Computed values

| Crystal | Space group | Method | Volume [Å³ per atom] |
|---|---|---|---|
| monoclinic Er2AuCl7 | C2, monoclinic | vdW-DF3-opt2 | 28.4 |